Calculated properties

- V_O with added N near the a-SiO2/a-InGaZnO4 interface, a-InGaZnO4 side of interface 1, d = 1.3 Å: HSE06 hybrid DFT (remark: one site in one model; the passivant doesn't stay bonded at the defect; includes a wider rearrangement of the stack; an unsure charge correction; this method missed its lab check) transition level above valence band of amorphous InGaZnO4 (+4/+3) 1.56 eV